{"compound": "amorphous phase of In-Ga-Zn-O with 3:1:2 cation stoichiometry", "system": "H atom (neighbours Zn at 1.75 Å (which has 4 O), Zn at 1.90 Å (4 O); nearest O at 2.20 and 2.38 Å) with the most spin in its sphere at interstitial H (charge 0; as H on metal; nearest metals Zn at 1.7 Å, Zn at 1.9 Å, In at 2.7 Å, Ga at 3.1 Å and In at 3.3 Å)", "method": "DFT (r2SCAN)", "remark": "a learned potential made the glass; the structure isn't a minimum in HSE06; this form is never the stable one in HSE06", "isotropic ¹H hyperfine coupling [MHz]": 824, "principal ¹H hyperfine value (smallest in size) [MHz]": 821, "principal ¹H hyperfine value (middle in size) [MHz]": 824, "principal ¹H hyperfine value (largest in size) [MHz]": 826}
{"compound": "amorphous InGaZnO4 generated with a cooling rate of 270 K/ps", "system": "H atom (neighbours Ga at 1.56 Å (which has 3 O); nearest O at 2.76 and 2.79 Å) at an O vacancy holding one H (charge 0; as H on metal; the missing O was bonded to 1 In, 1 Ga and 2 Zn; nearest metals Ga at 1.9 Å, Zn at 2.4 Å, Zn at 2.5 Å, In at 2.9 Å and Ga at 3.4 Å)", "method": "HSE06 on r2SCAN geometries", "remark": "not checked against measurements; a learned potential made the glass; this form is never the stable one in HSE06", "isotropic ¹H hyperfine coupling [MHz]": 4.5, "principal ¹H hyperfine value (smallest in size) [MHz]": 3.0, "principal ¹H hyperfine value (middle in size) [MHz]": 3.1, "principal ¹H hyperfine value (largest in size) [MHz]": 7.5}
{"compound": "amorphous phase of In-Ga-Zn-O with 2:3:1 cation stoichiometry", "system": "H atom (neighbours In at 1.80 Å (which has 4 O), Zn at 1.92 Å (4 O); nearest O at 2.66 and 2.70 Å) at an O vacancy holding one H (charge 0; as H on metal; the missing O was bonded to 1 In, 1 Ga and 1 Zn; nearest metals In at 1.9 Å, Zn at 2.1 Å, Ga at 2.3 Å, In at 3.3 Å and In at 3.4 Å)", "method": "LAK on r2SCAN geometries", "remark": "not checked against measurements; a learned potential made the glass; it may ionize in a larger cell; this form is never the stable one in HSE06", "isotropic ¹H hyperfine coupling [MHz]": 198, "principal ¹H hyperfine value (smallest in size) [MHz]": 194, "principal ¹H hyperfine value (middle in size) [MHz]": 195, "principal ¹H hyperfine value (largest in size) [MHz]": 205}
{"compound": "amorphous phase of In-Ga-Zn-O with 5:1:6 cation stoichiometry", "system": "H atom (neighbours Ga at 1.65 Å (which has 3 O), In at 1.88 Å (4 O); nearest O at 2.72 and 2.77 Å) at an O vacancy holding two H (charge +1; as two H on metals; the missing O was bonded to 2 In and 1 Ga; nearest metals Ga at 1.7 Å, In at 2.1 Å, Zn at 3.1 Å, In at 3.3 Å and Zn at 3.3 Å)", "method": "LAK on r2SCAN geometries", "remark": "a learned potential made the glass; the structure isn't a minimum in HSE06; this form is never the stable one in HSE06", "isotropic ¹H hyperfine coupling [MHz]": 1.5, "principal ¹H hyperfine value (smallest in size) [MHz]": -0.2, "principal ¹H hyperfine value (middle in size) [MHz]": -1.1, "principal ¹H hyperfine value (largest in size) [MHz]": 5.9}
{"compound": "In-Ga-O in the amorphous phase (In:Ga at. ratio 1:5)", "system": "H atom (nearest O at 0.994 and 2.52 Å; its O has Ga at 1.86 Å (which has 5 O), In at 2.14 Å (5 O)) at interstitial H (charge 0; as a hydroxyl; nearest metals Ga at 2.1 Å, Ga at 2.4 Å, In at 2.7 Å, Ga at 2.7 Å and Ga at 3.3 Å)", "method": "DFT (r2SCAN)", "remark": "not checked against measurements; a learned potential made the glass; this form is never the stable one in HSE06", "isotropic ¹H hyperfine coupling [MHz]": -11.2, "principal ¹H hyperfine value (smallest in size) [MHz]": -30.3, "principal ¹H hyperfine value (middle in size) [MHz]": 32.8, "principal ¹H hyperfine value (largest in size) [MHz]": -36.1}
{"compound": "amorphous phase of In-Ga-Zn-O with 1:1:4 cation stoichiometry", "system": "H atom (neighbours Zn at 1.64 Å (which has 3 O), Zn at 1.73 Å (4 O); nearest O at 2.68 and 2.73 Å) at an O vacancy holding one H (charge 0; as H on metal; the missing O was bonded to 4 Zn; nearest metals Zn at 1.5 Å, Zn at 2.3 Å, Zn at 2.9 Å, Zn at 3.1 Å and Zn at 3.2 Å)", "method": "DFT (r2SCAN)", "remark": "not checked against measurements; a learned potential made the glass; it may ionize in a larger cell; this form is never the stable one in HSE06", "isotropic ¹H hyperfine coupling [MHz]": 21.8, "principal ¹H hyperfine value (smallest in size) [MHz]": 20.2, "principal ¹H hyperfine value (middle in size) [MHz]": 20.6, "principal ¹H hyperfine value (largest in size) [MHz]": 24.6}
{"compound": "amorphous In-Zn oxide (In:Zn = 1:2)", "system": "H atom (neighbours Zn at 1.70 Å (which has 4 O), In at 1.96 Å (4 O); nearest O at 2.17 and 2.39 Å) at interstitial H (charge 0; as H on metal; nearest metals Zn at 1.7 Å, In at 2.0 Å, Zn at 2.3 Å, In at 2.8 Å and In at 2.9 Å)", "method": "LAK on r2SCAN geometries", "remark": "a learned potential made the glass; the structure isn't a minimum in HSE06; this form is never the stable one in HSE06", "isotropic ¹H hyperfine coupling [MHz]": 562, "principal ¹H hyperfine value (smallest in size) [MHz]": 559, "principal ¹H hyperfine value (middle in size) [MHz]": 561, "principal ¹H hyperfine value (largest in size) [MHz]": 565}
{"compound": "amorphous Ga-Zn oxide (Ga:Zn = 1:2)", "system": "H atom (neighbours Zn at 1.78 Å (which has 4 O), Zn at 1.81 Å (3 O), Zn at 1.98 Å (4 O); nearest O at 2.46 and 2.54 Å) at interstitial H (charge 0; as H on metal; nearest metals Zn at 1.8 Å, Zn at 1.8 Å, Zn at 2.0 Å, Zn at 2.6 Å and Ga at 2.8 Å)", "method": "HSE06 on r2SCAN geometries", "remark": "a learned potential made the glass; the structure isn't a minimum in HSE06; this form is never the stable one in HSE06", "isotropic ¹H hyperfine coupling [MHz]": 709, "principal ¹H hyperfine value (smallest in size) [MHz]": 707, "principal ¹H hyperfine value (middle in size) [MHz]": 708, "principal ¹H hyperfine value (largest in size) [MHz]": 711}
{"compound": "In-Ga-O in the amorphous phase (In:Ga at. ratio 1:2)", "system": "H atom (neighbours Ga at 2.04 Å (which has 4 O); nearest O at 2.29 and 2.36 Å) with the most spin in its sphere at interstitial H (charge 0; as H on metal; nearest metals Ga at 2.0 Å, Ga at 2.7 Å, Ga at 2.8 Å, Ga at 3.0 Å and Ga at 3.1 Å)", "method": "LAK on r2SCAN geometries", "remark": "a learned potential made the glass; this form is never the stable one in HSE06", "isotropic ¹H hyperfine coupling [MHz]": 1273, "principal ¹H hyperfine value (smallest in size) [MHz]": 1266, "principal ¹H hyperfine value (middle in size) [MHz]": 1269, "principal ¹H hyperfine value (largest in size) [MHz]": 1283}
{"compound": "amorphous In-Ga-Zn oxide (In:Ga:Zn = 1:3:6)", "system": "H atom (neighbours Zn at 1.71 Å (which has 4 O), Zn at 1.72 Å (4 O); nearest O at 2.43 and 2.46 Å) with the most spin in its sphere at interstitial H (charge 0; as H on metal; nearest metals Zn at 1.7 Å, Zn at 1.7 Å, Ga at 2.5 Å, Zn at 2.9 Å and In at 3.4 Å)", "method": "HSE06 on r2SCAN geometries", "remark": "a learned potential made the glass; the structure isn't a minimum in HSE06; this form is never the stable one in HSE06", "isotropic ¹H hyperfine coupling [MHz]": 861, "principal ¹H hyperfine value (smallest in size) [MHz]": 859, "principal ¹H hyperfine value (middle in size) [MHz]": 861, "principal ¹H hyperfine value (largest in size) [MHz]": 864}
{"compound": "amorphous Ga2O3", "system": "H atom (nearest O at 0.996 and 2.70 Å; its O has Ga at 1.91 Å (which has 5 O), Ga at 2.02 Å (6 O), Ga at 2.33 Å (5 O)) at interstitial H (charge 0; as a hydroxyl; nearest metals Ga at 2.1 Å, Ga at 2.5 Å, Ga at 2.6 Å, Ga at 3.0 Å and Ga at 3.0 Å)", "method": "DFT (r2SCAN)", "remark": "not checked against measurements; a learned potential made the glass; it may ionize in a larger cell; this form is never the stable one in HSE06", "isotropic ¹H hyperfine coupling [MHz]": -1, "principal ¹H hyperfine value (smallest in size) [MHz]": -21.5, "principal ¹H hyperfine value (middle in size) [MHz]": -25.0, "principal ¹H hyperfine value (largest in size) [MHz]": 43.4}
{"compound": "In-Ga-O in the amorphous phase (In:Ga at. ratio 1:1)", "system": "H atom (neighbours Ga at 1.98 Å (which has 3 O); nearest O at 2.51 and 2.60 Å; H at 0.843 Å) at an O vacancy holding two H (charge +1; as H2; the missing O was bonded to 3 Ga; nearest metals Ga at 1.8 Å, Ga at 2.2 Å, Ga at 2.3 Å, Ga at 3.3 Å and In at 3.4 Å)", "method": "DFT (r2SCAN)", "remark": "not checked against measurements; a learned potential made the glass; it may ionize in a larger cell; this form is never the stable one in HSE06", "isotropic ¹H hyperfine coupling [MHz]": 48.6, "principal ¹H hyperfine value (smallest in size) [MHz]": 32.0, "principal ¹H hyperfine value (middle in size) [MHz]": 33.8, "principal ¹H hyperfine value (largest in size) [MHz]": 79.9}
{"compound": "amorphous phase of In-Ga-Zn-O with 1:1:2 cation stoichiometry", "system": "H atom (neighbours Zn at 1.67 Å (which has 3 O), In at 1.81 Å (4 O); nearest O at 2.27 and 2.60 Å) at an O vacancy holding two H (charge +1; as two H on metals; the missing O was bonded to 1 In and 3 Zn; nearest metals Zn at 1.8 Å, Zn at 2.1 Å, In at 2.1 Å, Zn at 2.6 Å and Zn at 3.5 Å)", "method": "LAK on r2SCAN geometries", "remark": "a learned potential made the glass; this form is never the stable one in HSE06", "isotropic ¹H hyperfine coupling [MHz]": 310, "principal ¹H hyperfine value (smallest in size) [MHz]": 306, "principal ¹H hyperfine value (middle in size) [MHz]": 308, "principal ¹H hyperfine value (largest in size) [MHz]": 316}
{"compound": "amorphous phase of In-Ga-Zn-O with 1:4:1 cation stoichiometry", "system": "H atom (neighbours Ga at 1.59 Å (which has 3 O), Ga at 1.92 Å (5 O); nearest O at 2.46 and 2.57 Å) at an O vacancy holding one H (charge 0; as H on metal; the missing O was bonded to 1 In and 3 Ga; nearest metals Ga at 1.8 Å, Ga at 2.0 Å, Ga at 2.4 Å, In at 2.5 Å and Ga at 3.3 Å)", "method": "LAK on r2SCAN geometries", "remark": "not checked against measurements; a learned potential made the glass; this form is never the stable one in HSE06", "isotropic ¹H hyperfine coupling [MHz]": 0.5, "principal ¹H hyperfine value (smallest in size) [MHz]": -0.1, "principal ¹H hyperfine value (middle in size) [MHz]": -0.4, "principal ¹H hyperfine value (largest in size) [MHz]": 2.1}
{"compound": "amorphous Ga-Zn oxide (Ga:Zn = 5:1)", "system": "H atom (neighbours Ga at 1.68 Å (which has 4 O), Ga at 1.86 Å (3 O); nearest O at 2.48 and 2.60 Å) at an O vacancy holding one H (charge 0; as H on metal; the missing O was bonded to 3 Ga; nearest metals Ga at 1.5 Å, Ga at 1.8 Å, Ga at 2.1 Å, Ga at 3.2 Å and Ga at 3.7 Å)", "method": "DFT (r2SCAN)", "remark": "not checked against measurements; a learned potential made the glass; this form is never the stable one in HSE06", "isotropic ¹H hyperfine coupling [MHz]": 207, "principal ¹H hyperfine value (smallest in size) [MHz]": 200, "principal ¹H hyperfine value (middle in size) [MHz]": 204, "principal ¹H hyperfine value (largest in size) [MHz]": 219}
{"compound": "amorphous phase of In-Ga-Zn-O with 1:3:2 cation stoichiometry", "system": "H atom (neighbours Zn at 1.85 Å (which has 4 O); nearest O at 2.33 and 2.50 Å) with the most spin in its sphere at interstitial H (charge 0; as H on metal; nearest metals Zn at 1.9 Å, Zn at 2.5 Å, Ga at 2.5 Å, Zn at 2.7 Å and Ga at 3.0 Å)", "method": "LAK on r2SCAN geometries", "remark": "a learned potential made the glass; the structure isn't a minimum in HSE06; this form is never the stable one in HSE06", "isotropic ¹H hyperfine coupling [MHz]": 1087, "principal ¹H hyperfine value (smallest in size) [MHz]": 1084, "principal ¹H hyperfine value (middle in size) [MHz]": 1087, "principal ¹H hyperfine value (largest in size) [MHz]": 1090}